HSE06 hybrid DFT predicts that a thin (11-20)-oriented layer of InAu<sub>2</sub>SbBi<sub>2</sub> (about 9 Å thick (on the ordered crystal's own axes), with Ag for the outermost In) has a computed energy gap of 0.00 eV. r2SCAN meta-GGA predicts that the (100) face of Y<sub>2</sub>Cu<sub>2</sub>O<sub>5</sub> (No. 12) (5.7 Å film) has a work function φ of 4.93 eV. DFT-LDA gives the (110) face of MnAl<sub>4</sub> (No. 87) (13.2 Å film) a DOS near E<sub>F</sub> (about ±0.2 eV) of 0.545 states/eV per atom, a DOS spin polarization near E<sub>F</sub> of -8.77 % and a largest on-site spin moment of 1.751 Bohr magnetons. EAM (force field) predicts that Ti<sub>2</sub>Co<sub>3</sub>Al (No. 65) has a V/N of 14.0 Å^3/atom. r2SCAN+D3(BJ) predicts that the (001) face of pseudobrookite-type Sc<sub>2</sub>TiO<sub>5</sub> (20.0 Å film) has an EA of 4.04 eV. PET-MAD-S 1.6 (machine-learned potential) gives neutral antisite tantalum on the titanium sublattice (TaTi) in Ta<sub>2</sub>TiC<sub>3</sub> (No. 47) (48-atom cell, from the pure elements) a ΔE<sub>f</sub> of 0.84 eV. BEEF-vdW gives a neutral O interstitial in HfTi4MoN6 (C2/m) (36-atom cell, from the pure elements) (remark: doubtful: it includes the strain energy of another functional's geometry) a ΔE<sub>f</sub> of 1.27 eV. DFT (PBEsol) predicts that the (100) face of RuB (No. 71) (8.7 Å film) has a DOS near E<sub>F</sub> (about ±0.2 eV) of 0.472 states/eV per atom. vdW-DF-cx gives Mg2TaAlB8 (P6/mmm) a DOS near E<sub>F</sub> (about ±0.4 eV) of 0.154 states/eV per atom. r2SCAN meta-GGA predicts that a selenium atom occupying a bismuth lattice site (SeBi) (site 3 of 3) in Y<sub>4</sub>SbBi<sub>3</sub> (No. 13) (1 in 12) (remark: doubtful) has a DOS near E<sub>F</sub> (about ±0.4 eV) of 0.168 states/eV per atom. optB86b-vdW predicts that MnCoO4 (C2/m) (remark: doubtful) has a DOS near E<sub>F</sub> (about ±0.2 eV) of 0.459 states/eV per atom, a DOS spin polarization near E<sub>F</sub> of 93.25 % and a largest on-site spin moment of 2.636 Bohr magnetons. DFT (PBEsol) gives the (110) surface of Co3CuAl2 (P4mm) (7.9 Å film) a net spin moment of 0.56 μ_B/atom.